Q: What does SevenNet-0 (machine-learned potential) give for Pd substituting for Cu (next to 1 Ag, 1 Co and 10 Cu) in CoAgCu5 (P1) (1 in 20)?
A: The substitution energy is -0.47 eV.